First-principles data

When TiCoPd3Si10 [R3m] is calculated with PET-OMat-S (machine-learned potential), the B0 is 124 GPa. When TiHfSe4 [Imma] is calculated with PBEsol, the E_form is -1.20 eV/atom. We ran PBEsol on delta-HfN and found that its DOS near EF (about ±0.2 eV) is 0.300 states/eV per atom and its mean Fermi speed is 11.02 10⁵ m/s. When In4P2AsSb [R3m] (biaxial ε∥ = +1.6%, (0001) plane) is calculated with PBE, the energy relative to the unstrained structure is 4.676 meV/atom and the mean in-plane normal stress in the tension-positive convention is 1.548 GPa. Experimentally, CsCuCl3 (hexagonal, P6122) has an optical gap of 2.2 eV (film, 298 K, direct, UV-Vis Tauc plot). We ran HSE06 on CsCuCl3 [C222_1] and found that its calculated band gap is 0.70 eV. When Rb2SnF6 [Fm-3m] is calculated with r²SCAN, the calculated band gap is 6.55 eV. We ran WC on Al5P3Sb2 [R3m] and found that its calculated band gap is 0.31 eV. When cubic CsGeCl3 [Pm-3m] is calculated with PBEsol, the c44 is 12.12 GPa, the ν (Hill average) is 0.274, the longitudinal wave speed cL in a polycrystal is 3.833 km s⁻¹, the aggregate shear-wave velocity VS is 2.139 km s⁻¹ and the elastic Debye temperature θD is 232.7 K. When Au2ClBr [P3m1] is calculated with LDA (remark: doubtful: it includes the strain energy of another functional's geometry), the E_form is 0.13 eV/atom. We ran PBE on CoAl3 [P4/mmm] and found that its V/N is 14.2 Å³/atom. When Co2PtO4 [Imma] is calculated with PET-OMat-S (machine-learned potential) (remark: not the ground state), the B0 is 130 GPa. When MgCuF4 [Cmmm] is calculated with PET-OMat-S (machine-learned potential), the V/N is 11.5 Å³/atom. We ran revTPSS on TiV3Co4Si4 [Pm] (+1.6% uniaxial strain along [100], other dimensions held) and found that its DOS near EF (about ±0.4 eV) is 0.715 states/eV per atom. When ScAu2FeO4 [P-3m1] is calculated with r²SCAN (remark: not the ground state), the largest atomic spin magnetic moment is 4.110 μ_B. When Co10Pd5Ni [Pm] (-1% uniaxial strain parallel to [001]) is calculated with SevenNet-0 (machine-learned potential), the V/N is 12.4 Å³/atom. We ran PBE on YTaO4 [P-4m2] (remark: doubtful) and found that its average electron effective mass is 0.69 mₑ. We ran PBEsol on Cd3BiPAs2 [P-6m2] (cell parameters taken from Mg3BiPAs2) and found that its average nearest-neighbour interatomic distance is 2.601 Å and its average distance from the Cd site to the atoms in its nearest-neighbour shell is 2.656 Å. When AlGe2TaO6 [Fm-3m] is calculated with PBEsol, the calculated band gap is 1.97 eV. When LuSbAs [C2] (-3% uniaxial strain parallel to [010]) is calculated with PBEsol, the DOS near EF (about ±0.4 eV) is 0.250 states/eV per atom, the energy relative to the unstrained structure is 11.49 meV/atom and the uniaxial tensile stress (negative in compression) is -5.700 GPa. When Sr2ZrHfO6 [Fm-3m] is calculated with MACE-MPA-0 (machine-learned potential), the E_form is -3.44 eV/atom. When In4Al2B2Sb3As5 [Pm] is calculated with PET-OMAD-S+D3(BJ) (machine-learned potential), the min. optical phonon freq. at Γ (imag. as negative) is 37.91 cm⁻¹. When rock salt CsH [Fm-3m] is calculated with PBEsol, the ν (Hill average) is 0.204, the longitudinal wave speed cL in a polycrystal is 2.366 km s⁻¹, the aggregate shear-wave velocity VS is 1.442 km s⁻¹ and the elastic Debye temperature θD is 151.5 K. When WMoS4 [R3m] (biaxial ε∥ = +0.75%, (0001) plane) is calculated with PBE+D3(BJ), the out-of-plane strain ε⊥ for the (0001) orientation is -0.382 %. When SnPb2S3 [Immm] (biaxial ε∥ = +4.5%, (001) plane) is calculated with PBE, the min. optical phonon freq. at Γ (imag. as negative) is -111.7 cm⁻¹.